rVV10 run on TaMo3S4Se2Te2 [P3m1] finished: elastic constant C33 = 58.72 GPa, elastic constant C44 = 12.80 GPa, Poisson's ratio (Hill average) = 0.271